DFT results

Task: estimate the rSCAN result for NbSiC$_2$ in P6$_3$mc (remark: doubtful: it includes the strain energy of another functional's geometry).
Answer: energy of formation -0.06 eV/atom

Task: estimate the rev-vdW-DF2 result for Al$_4$C$_2$Ge in R3m.
Answer: energy of formation 0.08 eV/atom

Task: estimate the PET-OMAD-S (machine-learned potential) result for Cd2PI in P3m1.
Answer: energy of formation -0.24 eV/atom

Q: What does PET-OMat-S (machine-learned potential) give for V$_3$Co$_2$NiSi$_3$ in P3m1?
A: The energy of formation is -0.29 eV/atom.

Q: What does GGA-PBEsol give for TaNbS$_8$ in P422?
A: The energy of formation is -0.68 eV/atom.

Q: What does MACE-MPA-0 (machine-learned potential) give for InAl$_2$GaO$_6$ in R3?
A: The energy of formation is -2.46 eV/atom.

Experimentally, HfSi (Pnma) has a formation enthalpy of -142 kJ/mol (298 K).
Task: estimate the optB88-vdW result for HfSi in Pm$\bar{3}$m (remark: doubtful: it includes the strain energy of another functional's geometry).
Answer: energy of formation -0.18 eV/atom

Q: What does SevenNet-l3i5 (machine-learned potential) give for PbGe3 in P3m1?
A: The energy of formation is 0.16 eV/atom.